With HSE06, we obtain for a Hf dopant on an Al site adjacent to a Ca dopant on an Al site in wurtzite aluminum nitride (ground-state configuration in each charge state) (remark: not checked against measurements) a V_rel (q = 0) of 20.0 Å3, a slope of the defect formation energy versus biaxial strain in the (001) plane (tensile positive) for charge state 0 of -501 meV/% and a strain coefficient of the formation energy for uniaxial stress along [100], tension positive, charge state q = 0 of -178 meV/%.
Calculations on the surface reaction H2O2_ads → OOH_ads + H_ads on Mo(110) with 1.8 × 10¹⁴ cm⁻² of preadsorbed CH2CHCHCH2 (surface cell area 1.12 nm²) with rev-vdW-DF2 (remark: this method missed its lab check on clean surfaces' barriers; the layer has a lower arrangement that the search missed; only an estimate, as no saddle converged; a reactant or product has no intact minimum; the clean surface's value is doubtful) yield a transition-state energy relative to that on the clean surface, both referenced to the gas phase of 0.29 eV.
With RPBE on r2SCAN geometries, we obtain for a Ga dopant on a Zr site in zirconium diboride [P6/mmm, No. 191] (chemical potentials bounded by the elemental phases or spontaneous vacancy formation, competing compounds not considered) (remark: not checked against measurements; may not be converged with the cell's size) a defect formation energy of dissolved Ga, Zr-rich chemical potentials, bulk Ga reference of 4.99 eV and a defect formation energy of dissolved Ga, B-rich chemical potentials, bulk Ga reference of 2.01 eV.
With r²SCAN, we obtain for a monolayer of Ga2S2Se adopting the α-In2Se3 structure, layer sequence S–Ga–Se–Ga–S from top to bottom (in a form with sixfold metals and the middle anion centred (AbCaB), on its own relaxed lattice) (remark: not checked against measurements) an energy relative to the polar form of 329.10 meV per 5-atom cell.
Calculations on near-interface As vacancy in Al2O3/In0.5Ga0.5As(110) (9.1 Å deep in In0.5Ga0.5As, measured from interface 2 (lower (110) face of In0.5Ga0.5As against Al2O3), 2 Ga + 2 In neighbours) with TASK (remark: one site in one model; the defect moves or rebonds away from this site; the same calculation in HSE06 missed its lab check) yield a spacing of the (q/q−1) and (q+1/q) charge transition levels, U_eff = ε(q/q−1) − ε(q+1/q), at q = -2 of -0.17 eV.
Calculations on the ligand transfer O* + CF4 → O-CF3* + F*, which hands F to a top Y atom (originally bonded to 5 O) on bare bixbyite Y2O3(111) (1.94 nm² cell) with rev-vdW-DF2//r2SCAN+rVV10 (remark: not checked against measurements) yield an adsorption energy of the reactant in the initial state, negative when bound of -0.28 eV.
With transition-state theory on HSE06-D3(BJ)//r2SCAN+rVV10, we obtain for the reaction AlCl3(g) → AlCl2* + Cl* (dissociative adsorption; AlCl2 goes to the Ge rest atom and Cl to the Ge adatom) at an adatom and the nearest rest atom (bare Ge and bare Ge) on clean Ge(111)-2×2 adatom surface (1.66 nm² surface cell) (remark: r2SCAN+rVV10 missed its lab check on barriers; the saddle may be that of another motion) a log10(k/s⁻¹) from the adsorbed state at 300 °C of 5.4, a log10(k/s⁻¹) from the adsorbed state at 400 °C of 6.4 and a log10(k/s⁻¹) from the adsorbed state at 500 °C of 7.2.
With PBEsol on r2SCAN+rVV10 geometries, we obtain for C2/m β-Ga2O3 as a free-standing (100) film of 6 cation layers (5 H2O adsorbed per side per 35 Å², (2×1) surface unit cell, indices of the 12.2 × 3.0 × 5.8 Å bulk cell) (remark: not checked against measurements) a ΔE vs. bulk β (C2/m) and free H2O, 0 K of -199.5 meV per cation.
With HSE06 on r2SCAN geometries, we obtain for an H atom (neighbours In at 1.78 Å (which has 5 O), In at 2.03 Å (4 O); nearest O at 2.54 and 2.55 Å) at an O vacancy with one H 3.6 Å away (charge -1; as H on metal; the missing O was bonded to 2 In and 1 Zn; the metals nearest to the vacant site are Zn at 1.4 Å, Ga at 1.5 Å, In at 2.4 Å, Zn at 2.9 Å and Zn at 3.5 Å) in InGaZnO4 (amorphous, quench rate = 3 K/ps) (remark: such values missed their lab check, which had only other elements; a learned potential made the glass; metals trap two of the electrons, and in HSE06 such forms are almost never as stable as charge +1) a ²H C_Q of 0.053 MHz and an EFG tensor asymmetry of 0.48.
With LAK ΔSCF on r2SCAN geometries, we obtain for a Zn atom (neighbours O at 1.92, 2.00 and 2.45 Å; H at 1.61 Å; nearest metal Zn at 2.75 Å; 1.61 Å from the defect) at an O vacancy with one H 2.5 Å away (charge -1; as H on metal; the missing O was bonded to 1 Ga and 2 Zn; the metals nearest to the vacant site are Zn at 1.3 Å, Ga at 1.7 Å, Ga at 2.8 Å, Zn at 2.9 Å and Zn at 3.4 Å) in amorphous multicomponent oxide with In, Ga and Zn cations in a mole ratio of 1:3:6 (remark: not checked against measurements; a learned potential made the glass; metals trap two of the electrons, and in HSE06 such forms are almost never as stable as charge +1; without the cell's charged background, about 0.2 eV higher per unit of positive charge) a Zn 2p core-level binding energy shift relative to the Zn average in the defect-free film of 0.41 eV.
With RPBE//rev-vdW-DF2, we obtain for the H2* → 2H* step on Rh(111) precovered with hexafluoroacetylacetonate (hfac) at 1.9 per nm² (1.57 nm² cell, hfac: hexafluoroacetylacetonate) (remark: not checked against measurements) a reaction energy with each species adsorbed separately of -0.52 eV.
With HSE06, we obtain for C on N's site with added H near the interface of SiO2 on the polar faces of GaN (3.9 Å into the GaN from interface 1, the Ga face, (0001), of GaN against SiO2) (remark: one site in one model; this method missed its lab check) a C-13 Fermi contact hyperfine constant A_iso of the most spin-polarized atom, charge state +1 of 48.5 MHz.
With rev-vdW-DF2, we obtain for an ordered monolayer of the phosphonic acid C11H25O4P (R-PO(OH)2 → RPO3H* + H*, R = 11-hydroxyundecyl, H* on a surface anion) on pristine (110) surface of rutile SnO2 (packing density 3.11 molecules/nm², 2 per supercell) (remark: this kind of calculation missed its lab check; sensitive to the slab's thickness; such changes were mostly too negative; a proton has passed between the heads, so the equation gives their average form) a work function shift ΔΦ on coating (vacuum-level step, excluding band bending) of -1.37 eV.
With GGA-PBEsol, we obtain for N impurity at the coincidence interface of (111)-oriented Cu and (0001)-oriented Ti (area per solute 0.66 nm², surface cell ratio 4:3, relative rotation 30°, residual Ti strain -0.6% / -0.6%) (remark: not checked against measurements; an idealized interface, with no sites tried inside the Ti; a lower, rearranged form isn't counted) an E_seg,min (from a bulk Cu interstitial site, negative if bound) of -3.87 eV.
Calculations on an O atom (bonded to 3 In; 3.15 Å from the defect) at interstitial H (charge -1; as H on metal; nearest metals In at 1.8 Å, In at 2.2 Å, Zn at 2.8 Å, In at 3.2 Å and Ga at 3.4 Å) in amorphous multicomponent oxide with In, Ga and Zn cations in a mole ratio of 3:2:1 with r²SCAN (remark: such values missed their lab check; a learned potential made the glass; usually not the lowest form at this charge) yield a C_Q (e²qQ/h) of ¹⁷O of 5.89 MHz and an EFG tensor asymmetry of 0.12.
Calculations on an O atom (neighbours In at 2.05 Å (which has 5 O), In at 2.06 Å (5 O), In at 2.10 Å (6 O)) in amorphous In-Ga oxide (In:Ga = 3:1) (defect-free, quenched sample 7, 1 eV broadening, energy scale calibrated to ZnO's measured peak) with LAK with a full core hole on r2SCAN geometries (remark: not checked against measurements; a learned potential made the glass) yield an absolute height of the 1st of 3 peaks in the oxygen K-edge absorption spectrum of 0.95 Mb, an oxygen K-edge photoabsorption cross section at peak 2 of 3 of 0.71 Mb and an O K-edge XANES peak cross-section (peak 3 of 3) of 0.39 Mb.
With PBEsol ΔSCF on r2SCAN+rVV10 geometries, we obtain for a Cl atom (in Cl2Sb; bonded to Sb; accepting an H bond from O; one of 2 alike) of the adsorbed product of the step O-H* + SbCl3 → O-SbCl2* + HCl on hydroxylated alpha-phase Al2O3 (0001) with 15.3 × 10¹⁴ bridging OH groups per cm² (surface coverage 0.73 nm⁻²) (remark: its lab check passed, but had no case like this; the product may have lower forms; less sure, as electrons probably drifted into a level that the hole pulls down) a Cl 2p3/2 core ionization energy (relative to the vacuum level of the surface with no adsorbate, calibrated using one experimental peak) of 202.64 eV.
With r²SCAN, we obtain for a Hf atom (bonded to 1 H at 1.86 Å and 6 O at 2.06 to 2.56 Å; bonded to the added H; 4.8 Å into the amorphous HfO2 from the electrode's outer plane) at interstitial H (4.0 Å into the amorphous HfO2 from the electrode's outer plane) in a stack of junction of amorphous HfO2 and amorphous SiO2 between TiN(001) slabs with its oxygen content raised by 1.7 atoms per square nanometer (remark: one small model of the interface; the stack has a lower, rebuilt form; includes a wider rearrangement of the stack) a Bader atomic charge Q_B(Hf) in the electronic ground state of 2.64 e.
With harmonic transition-state theory on rev-vdW-DF2, we obtain for the reaction Ru(CH2CHCH2)2(cod)* → Ru(CH2CHCH2)(CH2CHCH)(cod)* + H* on Ru(0001) precovered with 7.5 O per nm² (1.59 nm² cell, cod: 1,5-cyclooctadiene) (remark: this method missed its lab check on clean surfaces' barriers; may be too fast, as any rise to the separated fragments isn't counted) a base-10 logarithm of the forward reaction rate constant in s⁻¹ at 200 °C of 6.8, a base-10 logarithm of the forward reaction rate constant in s⁻¹ at 300 °C of 7.8 and a base-10 logarithm of the forward reaction rate constant in s⁻¹ at 400 °C of 8.6.
Calculations on the band of the O-H stretch of OH bonded to Ga (the higher in wavenumber of 2 such; one mode per cell) at the reacting site after the step O-H* + SiMe3(NMe2) → O-SiMe3* + HNMe2 on (110) surface of GaAs with one OH group bonded to each outermost gallium and one hydrogen atom to each outermost arsenic (cell area 1.4 nm²) with GGA-PBEsol (remark: not checked against measurements; the product may have lower forms) yield an infrared intensity I_⊥ (per cell, field perpendicular to the surface plane) of 7.9 km/mol.
Calculations on an F atom (bonded to Hf of the surface; accepting an H bond from O) of reacted XeF2 (split into Xe (with no bond to the surface) and 2 × F (on Hf)) on hydroxylated monoclinic HfO2(001), with 7.6 bridging OH per nm² (coverage 0.95 per nm²) with HSE06 ΔSCF on r2SCAN+rVV10 geometries (remark: its lab check passed, but had no case like this; other products may be lower) yield a F 1s core ionization energy (relative to the vacuum level of the surface with no adsorbate, calibrated using one experimental peak) of 688.36 eV.
Calculations on a near-interface Ge dangling-bond defect backed by one Ge and two Si at SiO2 on relaxed Si0.75Ge0.25(001) (0.9 Å into the Si0.75Ge0.25 from interface 1, total charge 0, reaction: Ge• + H2O → Ge-OH + H) with RPBE (remark: one path at one site in one model; the released atom ends up bonded, not free; not checked against measurements) yield a ΔE‡ (forward) of 0.78 eV, a barrier height for the reverse reaction of 0.59 eV and an energy difference between final and initial states, E_f − E_i of 0.19 eV.
With RPBE at r2SCAN's lattice, we obtain for a F interstitial adjacent to a P dopant on a N site in α-gallium nitride (charge -1, Cs symmetry, local vibrational mode: the 2nd highest of 9, mostly of atoms other than the defect's F) (remark: the structure may be metastable in r2SCAN) a harmonic vibrational frequency of 789 1/cm.
With r2SCAN on r2SCAN+rVV10 geometries, we obtain for a free-standing (100) film of 6 cation layers cut from polar orthorhombic (Pca21) Hf0.5Zr0.5O2 (polar axis c, Hf and Zr in alternate planes, 1×2 cell, bare, doped with 1 Ce for Hf per 51 Å² cell, dopants in the outermost cation layer at the face with the lower vacuum level before doping) (remark: the same calculation in r2SCAN+rVV10 missed its lab check; the doped film is only metastable; includes a lasting rearrangement of the host) a Ce segregation energy from the middle of the slab, negative values favourable of -0.885 eV per Ce.
With r²SCAN, we obtain for zirconium nitride [Fm-3m, No. 225] (under (001)[100] shear, all other stress components relaxed) a relative volume change at 1.4% shear strain of 0.0 %, a relative volume change at 3.5% shear strain of 0.0 %, a relative volume change at 7% shear strain of 0.0 %, a relative volume change at 10.5% shear strain of 0.0 %, a relative volume change at 14% shear strain of 0.0 % and a relative volume change at 17.5% shear strain of 0.2 %.
With LDA, we obtain for Hf0.5Zr0.5O2:Mg (3.12 cat%) in the monoclinic P21/c phase with compensating V_O on 1.56% of sites (coherent with the (001) plane of the polar phase at +3% biaxial strain, in its own most stable orientation, one SQS supercell (Zr16Hf15MgO63)) (remark: not checked against measurements) a ΔE vs. polar Pca21 film of -109.1 meV per formula unit.
Calculations on helium trapped by the cobalt vacancy in cobalt monosilicide [P213, No. 198] (helium with 7 Si and 6 Co in its coordination shell) with r2SCAN+rVV10 on rescaled r2SCAN geometries (remark: not checked against measurements) yield a binding energy of interstitial helium to the vacancy excluding ZPE (positive for attraction) of 3.87 eV and a trapping energy of interstitial helium at the vacancy (positive if trapping is favourable, including r2SCAN zero-point energy) of 3.85 eV.
With r2SCAN on HSE06 geometries, we obtain for a vacant O site adjacent to a N dopant on an O site in B1 magnesium oxide (charge +2, spin 1/2, about C2 symmetry, nucleus: O with 6 Mg at 2.06 to 2.18 Å, 2.89 Å from the atom with the most spin, mean of 2 alike) (remark: in a test radical the isotropic part was over 25% off the all-electron value) an isotropic part of the ¹⁷O hyperfine tensor of -6.29 MHz and an electron–nuclear dipolar coupling constant T for ¹⁷O (A∥ = A_iso + 2T) of -5.19 MHz.
With HSE06, we obtain for Be on Sc's site in cubic Sc2O3 [Ia-3] (on the 24d site with 6 O neighbours at a mean 2.12 Å) (remark: a further charge may be stable; not checked against measurements) an upper limit of the stable charge-state range of 3 e and a lowest value of q among the stable charge states of -1 e.
Calculations on an N atom (in C2H6N; bonded to 2 C, and to 2 Zn of the surface) of the adsorbed product of the step Sn(NMe2)4 → Sn(NMe2)3* + NMe2* on clean wurtzite ZnO(10-10) (surface coverage 0.75 nm⁻²) with PBEsol ΔSCF on r2SCAN+rVV10 geometries (remark: its lab check passed, but had no case like this; the product may have lower forms) yield a N 1s core ionization energy (relative to the vacuum level of the surface with no adsorbate, calibrated using one experimental peak) of 403.22 eV.
Calculations on dangling bond on a Si atom bonded to three Si, with added OH, near the interface of Si2N2O on Si(001) (1.0 Å from interface 2 on the Si side) with r²SCAN (remark: one site in one model; the site was built around H, so may be tight; a lower structure may be missing; its depth differs with its charge; not checked against measurements) yield an E_b (positive if bound) relative to an isolated OH radical at fixed charge 0 of 4.33 eV, an E_b (positive = bound) vs. free OH radical, E_F = E_VBM of Si of 4.33 eV, a binding energy of OH relative to the free radical (positive = bound), Fermi energy at the Si gap centre of 4.33 eV and a binding energy relative to an isolated OH radical (positive if bound), E_F at the Si conduction-band minimum of 4.24 eV.
With PW6B95-D3(BJ)//ωB97X-D3(BJ), we obtain for the gas-phase ligand-exchange reaction MoO2I2 + BCl3 → MoO2ClI + BCl2I (remark: not checked against measurements) a molar reaction enthalpy Δ_rH at T = 298 K of 31.5 kJ/mol.